Ge(100)-(2×1) with every dimer capped by one OH and one H, the OH groups aligned on one side of the row, C atom (in C5H5Mg; bonded to H, 2 C and Mg; one of 5 alike) of the adsorbed product of the step O-H* + MgCp2 → O-Mg(C5H5)* + CpH, coverage 0.78 per nm² by r2SCAN+rVV10 (remark: the product may have lower forms) → length of the C–H bond 1.08 Å, C–C bond length 1.42 Å, length of the C–Mg bond 2.35 Å, height above the topmost non-hydrogen atom of the adsorbate-free surface 1.8 Å
adsorbate-free Ru(0001), C atom (bonded to 2 H and 2 C) of intact adsorbed Si(nPr)(OMe)3, coverage 0.63 per nm² by r2SCAN+rVV10 → length of the C–H bond 1.10 Å, minimum C–C bond length 1.52 Å, maximum C–C bond length 1.53 Å, height above the topmost non-hydrogen atom of the adsorbate-free surface 3.5 Å
bare β-Ga2O3 (010) surface, C atom (in C2H6Al; bonded to 3 H and Al, and to Ga of the surface) of reacted AlMe3 (split into C2H6Al (on Ga and O) and CH3 (on Ga)), coverage 0.73 per nm² by r2SCAN+rVV10 (remark: the surface is metastable, as it has a lower form; other products may be lower) → length of the C–H bond 1.10 Å, length of the C–Al bond 2.13 Å, d(C–Ga_surf) 2.10 Å, height above the topmost non-hydrogen atom of the adsorbate-free surface 1.8 Å
β-Si3N4(0001) surface with 6.0 NH2 and 6.0 NH groups per nm², C atom (in a molecule with no bond to the surface; bonded to H and 2 C; one of 4 alike) of intact adsorbed benzotriazole, coverage 0.67 per nm² by r2SCAN+rVV10 → length of the C–H bond 1.08 Å, minimum C–C bond length 1.38 Å, maximum C–C bond length 1.40 Å, height above the topmost non-hydrogen atom of the adsorbate-free surface 4.0 Å
bare AlN(10-10), C atom (bonded to H and 2 C; 3.5 Å above the adsorbate-free surface's top heavy atom) of adsorbed Pt(MeCp)Me3 (with a ligand detached from its metal), coverage 1.08 per nm² by r2SCAN+rVV10 (remark: partly dissociated, with a bond stretched by over 18%) → length of the C–H bond 1.08 Å, minimum C–C bond length 1.39 Å, maximum C–C bond length 1.41 Å
α-cristobalite SiO2(101) with 4.9 single silanols per nm², C atom (in C6H18ClInSbSi2; bonded to 3 H and Si; one of 6 alike) of the adsorbed product of the step O-InCl2* + Sb(SiMe3)3 → O-InCl(Sb(SiMe3)2)* + SiMe3Cl (earlier: InCl3 monomer binds at O-H and loses Cl as HCl), coverage 0.61 per nm² by r2SCAN+rVV10 (remark: the product may have lower forms) → length of the C–H bond 1.09 Å, length of the C–Si bond 1.87 Å, height above the topmost non-hydrogen atom of the adsorbate-free surface 5.3 Å
adsorbate-free Pt(111), C atom (in C2H6In; bonded to 3 H and In; one of 2 alike) of the adsorbed product of the step InMe3 → InMe2* + Me*, coverage 0.94 per nm² by r2SCAN+rVV10 (remark: the program warned about the relaxation's electronic state; the product may have lower forms) → length of the C–H bond 1.09 Å, length of the C–In bond 2.18 Å, height above the topmost non-hydrogen atom of the adsorbate-free surface 3.4 Å
CH3–Si(111) with 100% coverage of the atop sites, C atom (in C2H4; bonded to 2 H and C, and to C of the surface) of reacted C2H4 (turned into C3H7 (with CH3 from the slab, on Si)), coverage 0.87 per nm² by r2SCAN+rVV10 (remark: other products may be lower) → length of the C–H bond 1.09 Å, C–C bond length 1.52 Å, bond distance r(C–C) to the surface 1.52 Å, height above the topmost non-hydrogen atom of the adsorbate-free surface 1.1 Å
diamond(100)-2×1, clean, symmetric-dimer model, C atom (in C8H23HfN4; bonded to 3 H and N; one of 7 alike) of reacted Hf(NMe2)4 (split into C8H23HfN4 (on C) and H (on C)), coverage 0.99 per nm² by r2SCAN+rVV10 (remark: other products may be lower) → length of the C–H bond 1.10 Å, length of the C–N bond 1.45 Å, height above the topmost non-hydrogen atom of the adsorbate-free surface 4.9 Å
hydroxylated rutile SnO2(110) (OH_t 4.7 nm⁻², OH_br 4.7 nm⁻²), C atom (in C4H10Ga; bonded to 3 H and C; one of 2 alike) of the adsorbed product of the step O-H* + GaEt3 → O-GaEt2* + C2H6, coverage 0.78 per nm² by r2SCAN+rVV10 (remark: the product may have lower forms) → length of the C–H bond 1.09 Å, C–C bond length 1.53 Å, height above the topmost non-hydrogen atom of the adsorbate-free surface 2.1 Å
chlorinated rutile TiO2(110), with 2.6 terminal Cl and 2.6 bridging Cl per nm², C atom (bonded to 3 H and C) of intact adsorbed EtOH, coverage 0.87 per nm² by r2SCAN+rVV10 → length of the C–H bond 1.09 Å, C–C bond length 1.51 Å, height above the topmost non-hydrogen atom of the adsorbate-free surface 1.6 Å
Ir(111) slab with a p(2×2) array of O adatoms in threefold fcc positions (¼ monolayer), C atom (bonded to 3 H and C; one of 3 alike) of intact adsorbed tBuOH, coverage 0.98 per nm² by r2SCAN+rVV10 → length of the C–H bond 1.09 Å, C–C bond length 1.52 Å, height above the topmost non-hydrogen atom of the adsorbate-free surface 2.6 Å
bare Al(111), C atom (in C5H5; bonded to H and 2 C, and to Al of the surface) of the adsorbed product of the step RuCp2 → Ru(C5H5)* + C5H5*, coverage 0.91 per nm² by r2SCAN+rVV10 (remark: the product may have lower forms) → length of the C–H bond 1.08 Å, C–C bond length 1.43 Å, d(C–Al_surf) 2.35 Å, height above the topmost non-hydrogen atom of the adsorbate-free surface 2.6 Å
a-Al2O3 (7.2 OH/nm²), C atom (bonded to 3 H and N; one of 4 alike) of intact adsorbed Hf(NEtMe)4, coverage 0.45 per nm² by r2SCAN+rVV10 (remark: one small patch, and a learned potential made the glass; the surface is metastable, as it has a lower form; at best metastable, as a reacted form is lower) → length of the C–H bond 1.10 Å, length of the C–N bond 1.46 Å, height above the topmost non-hydrogen atom of the adsorbate-free surface 3.1 Å
hydroxylated wurtzite ZnO(0001) with a bridging OH density of 5.6 × 10¹⁴ cm⁻², C atom (in C3H9O3Sn; bonded to 3 H and O; one of 3 alike) of the adsorbed product of the step O-H* + Sn(OMe)4 → O-Sn(OMe)3* + MeOH, coverage 0.92 per nm² by r2SCAN+rVV10 (remark: the slab has an unscreened polarization field; the product may have lower forms) → length of the C–H bond 1.10 Å, length of the C–O bond 1.40 Å, height above the topmost non-hydrogen atom of the adsorbate-free surface 2.0 Å
adsorbate-free W(110), C atom (bonded to H and 2 C, and to W of the surface; C-C 1.47 to 1.49 Å, C-surface W 2.11 Å) of intact adsorbed Mo(C6H6)2, coverage 0.88 per nm² by r2SCAN+rVV10 (remark: partly dissociated, with a bond stretched by over 18%) → length of the C–H bond 1.08 Å, height above the topmost non-hydrogen atom of the adsorbate-free surface 2.2 Å
bare monoclinic-phase ZrO2 (-111) substrate, C atom (bonded to 3 H and C; one of 4 alike) of intact adsorbed Zr(NEtMe)4, coverage 0.75 per nm² by r2SCAN+rVV10 → length of the C–H bond 1.09 Å, C–C bond length 1.53 Å, height above the topmost non-hydrogen atom of the adsorbate-free surface 3.0 Å
bare GaN(10-10) surface, C atom (bonded to H, 2 C and Ru; C-C 1.42 to 1.52 Å, C-Ru 2.23 Å; one of 2 alike) of intact adsorbed RuCp2, coverage 1.01 per nm² by r2SCAN+rVV10 (remark: partly dissociated, with a bond stretched by over 18%) → length of the C–H bond 1.08 Å, height above the topmost non-hydrogen atom of the adsorbate-free surface 2.3 Å